First-principles data

crystal & case & theory & magnetization M [Bohr magnetons per atom] \\
\hline
1T-vanadium diselenide & biaxial ε∥ = +0.8%, (0001) plane & DFT-LDA & 0.13 \\